Computed values

Crystal  Space group  Method  Computed band gap [eV]
SnCdS2  P3m1  LDA  0.7
Ru2CuPtO8  Immm, #71  OFR2  0.0